First-principles data

compound	system	method	remark	result
substitutional Ni on the S site in freestanding 1T-SnS2 monolayer	-	DFT-HSE06	the same atoms are lower as another defect; such sites, shapes and spins missed their lab check	total spin moment, charge state +2 2 μB; shortest Ni–S interatomic distance at charge +2 2.28 Å; Ni Bader charge, charge state +2 0.68 e; total spin moment, charge state +1 1 μB; shortest Ni–S interatomic distance at charge +1 2.25 Å; perpendicular height of the Ni atom above the sheet's outermost atomic plane for q = +1 0.05 Å
near-interfacial H_i defect in the SiO2-on-Si(001) structure (model #3)	1.3 Å from interface 1 in a-SiO2, bonded to 1 Si for q = +1 and to 1 Si for q = -1	DFT-HSE06	one site in one model; its rebonding leaves an atom further out short of a bond; the H stays a proton, with its electrons on the stack's own atoms	total spin magnetic moment (q = 0) 1 μB; distance from the H atom to its nearest bonded neighbor, O, in the 0 charge state 0.962 Å; IAO partial charge on H (charge state 0) 0.40 e; largest atomic Hirshfeld spin population, on Si, charge state 0 0.49 μB
N_O defect near the interface between amorphous HfO2 and the amorphous SiO2 beneath it	interface 1, depth 1.3 Å into a-HfO2, 3 hafnium neighbors	DFT-HSE06	one site in one model	total spin magnetic moment (q = +4) 1 μB; distance from the N atom to its nearest bonded neighbor, O, in the +4 charge state 1.282 Å; IAO partial charge on N (charge state +4) 0.11 e; largest atomic Hirshfeld spin population, on N, charge state +4 0.55 μB
an O vacancy with added H near the interface of amorphous Al2O3 on ZnO(11-20)	0.5 Å into the ZnO from interface 1	DFT-HSE06	one site in one model; the passivant doesn't stay bonded at the defect; its depth differs with its charge	total spin magnetic moment (q = +3) 0.00 μB; distance from the H atom to its nearest bonded neighbor, O, in the +3 charge state 1.003 Å; IAO partial charge on H (charge state +3) 0.38 e
V_As–F complex near the interface of Al2O3 with Ga-terminated GaAs(001)	1.7 Å into GaAs from interface 1 (cation-terminated top (001) face of GaAs, in contact with Al2O3)	DFT-HSE06	one site in one model; its depth differs with its charge	total spin magnetic moment (q = -1) 1 μB; distance from the F atom to its nearest bonded neighbor, Ga, in the -1 charge state 1.790 Å; IAO partial charge on F (charge state -1) -0.54 e; largest atomic Hirshfeld spin population, on Ga, charge state -1 0.18 μB
Ga vacancy near the SiO2/Al0.25Ga0.75N interface, polar faces	IF 1, metal-face (0001) Al0.25Ga0.75N against SiO2, depth 3.2 Å in Al0.25Ga0.75N, NN: 4 N	DFT-HSE06	one site in one model	total spin magnetic moment (q = 0) 3 μB; d_min(N–N) across the vacancy, q = 0 3.53 Å; largest atomic Hirshfeld spin population, on N, charge state 0 0.78 μB
interstitial H near the HfO2/GaAs(110) interface	5.4 Å into the amorphous HfO2 from interface 1, the upper (110) face of GaAs against HfO2, bonded to 1 O at charge +1, bonded to 2 Hf at charge -1	DFT-HSE06	one site in one model	total spin magnetic moment (q = -1) 0.00 μB; distance from the H atom to its nearest bonded neighbor, Hf, in the -1 charge state 1.930 Å; IAO partial charge on H (charge state -1) -0.29 e
W_Ga defect near the interface between amorphous HfO2 and the amorphous InGa3Zn2O8 beneath it	interface 2, depth 0.9 Å into a-InGa3Zn2O8, 4 oxygen neighbors	DFT-HSE06	one site in one model	total spin magnetic moment (q = 0) 1 μB; distance from the W atom to its nearest bonded neighbor, O, in the 0 charge state 1.799 Å; IAO partial charge on W (charge state 0) 1.48 e; largest atomic Hirshfeld spin population, on W, charge state 0 0.78 μB